{"compound": "BuNH2 adsorbed on bare Mo(110)", "system": "molecularly adsorbed at 0.89 per nm²", "method": "rev-vdW-DF2", "shortest adsorbate–surface N–Mo distance [Å]": 2.31}